{"formula": "bare TiN(100)", "case": "surface Ti atom (bonded to 5 N, and to O of the adsorbate; 0.2 Å above the adsorbate-free surface's top heavy atom) beside intact adsorbed MeCHO, coverage 0.86 per nm²", "xc": "RPBE ΔSCF on r2SCAN+rVV10 geometries", "remark": "its lab check passed, but had no case like this; its calibration, in a metal, may not carry over", "core-level Ti 2p3/2 binding energy (from the Fermi level, calibrated to one measured line) [eV]": 455.41}
{"formula": "bare TiSi2 (001) substrate (C54 phase)", "case": "surface Ti atom (bonded to 8 Si, and to As of the adsorbate; level with the adsorbate-free surface's top heavy atom) beside intact adsorbed AsH3, θ = 0.64 nm⁻²", "xc": "RPBE ΔSCF on r2SCAN+rVV10 geometries", "remark": "its lab check passed, but had no case like this; the thin slab distorts; the surface is metastable, as it has a lower form; its calibration, in a metal, may not carry over; at best metastable, as a reacted form is lower", "core-level Ti 2p3/2 binding energy (from the Fermi level, calibrated to one measured line) [eV]": 453.74}
{"formula": "monoclinic HfO2(001) film with Ti3AlC(001) top and bottom electrodes", "case": "mean line of the regular Ti atoms inside the electrode in a stack", "xc": "LAK ΔSCF on r2SCAN geometries", "remark": "one small model of the interface", "core-level Ti 2p3/2 binding energy (from the Fermi level, calibrated to one measured line) [eV]": 454.11}
{"formula": "orthorhombic-phase Hf0.5Zr0.5O2 with TiN(111) top and bottom electrodes and 5.6 O atoms added per nm²", "case": "Ti atom (bonded to 3 N at 1.99 to 2.09 Å, 2 O at 2.15 Å and 1 F at 2.42 Å; bonded to the added F; in the electrode's outer plane that the polarization points away from) at F on O's site (1.3 Å outside the electrode's outer plane that the polarization points away from) in a stack", "xc": "LAK ΔSCF on r2SCAN geometries", "remark": "atoms' shifts narrowly missed their lab check; one small model of the interface; the oxide has a head-to-head domain wall", "core-level Ti 2p3/2 binding energy (from the Fermi level, calibrated to one measured line) [eV]": 454.69, "core-level Ti 2p binding-energy shift (relative to the mean line inside the electrode without the defect) [eV]": -0.33}
{"formula": "amorphous HfO2 layer between (001)-oriented TiN electrodes with an additional 5.2 oxygen atoms per square nanometre", "case": "Ti atom (bonded to 1 O at 2.00 Å and 5 N at 2.07 to 2.21 Å; 2.5 Å from the defect's centre; in the electrode's outer plane) at interstitial H (2.4 Å into the amorphous HfO2 from the electrode's outer plane) in a stack", "xc": "r2SCAN ΔSCF", "remark": "atoms' shifts narrowly missed their lab check; one small model of the interface; the stack has a lower, rebuilt form", "core-level Ti 2p3/2 binding energy (from the Fermi level, calibrated to one measured line) [eV]": 455.93, "core-level Ti 2p binding-energy shift (relative to the mean line inside the electrode without the defect) [eV]": 0.87}
{"formula": "a-Al2O3 (7.2 OH/nm²)", "case": "Ti atom (bonded to 4 O, and to O of the surface) of intact adsorbed Ti(OMe)4, θ = 0.90 nm⁻²", "xc": "r2SCAN ΔSCF on r2SCAN+rVV10 geometries", "remark": "its lab check passed, but had no case like this; one small patch, and a learned potential made the glass; the surface is metastable, as it has a lower form; its calibration, in a metal, may not carry over; less sure, as electrons probably drifted into a level that the hole pulls down; less sure for a transition metal in a compound", "core-level Ti 2p3/2 binding energy (from the vacuum level of the adsorbate-free surface, calibrated to one measured line) [eV]": 463.03}
{"formula": "hydroxylated (001) surface of anatase TiO2 with 4.7 terminal OH groups per nm²", "case": "surface Ti atom (bonded to 6 O; 1.5 Å below the adsorbate-free surface's top heavy atom) beside the adsorbed product of the step O-H* + MoO2Cl2 → O-MoO2Cl* + HCl, θ = 0.78 nm⁻²", "xc": "HSE06 ΔSCF on r2SCAN+rVV10 geometries", "remark": "its lab check passed, but had no case like this; the real surface's full reconstruction is left out; its calibration, in a metal, may not carry over; the product may have lower forms; less sure for a transition metal in a compound", "core-level Ti 2p3/2 binding energy (from the vacuum level of the adsorbate-free surface, calibrated to one measured line) [eV]": 463.72}